According to ωB97M-V/SMD//B3LYP-D4 with no outer waters, [Au(C$_{2}$H$_{4}$NO$_{2}$)(OH)(H$_{2}$O)]+ in water (square planar, singlet, ligand bound by 1 amine N and 1 carboxyl O; ligand, in any protonation state: glycinate) has an E$_{HOMO}$ of -10.846 eV, an E(LUMO) (may correspond to a diffuse state) of -1.344 eV, a continuum solvation energy of -386.6 kJ/mol and an electric dipole moment with respect to the center of mass of 8.80 D.
According to optB88-vdW//rev-vdW-DF2, Al(CH$_{3}$)F* → Al(CH$_{3}$)* + F* on the Al-terminated Ni$_{2}$Al$_{3}$(10$\bar{1}$1) surface (remark: this method puts whole depositions too far uphill) has a ΔE of reaction with adsorbates at infinite separation of -0.30 eV.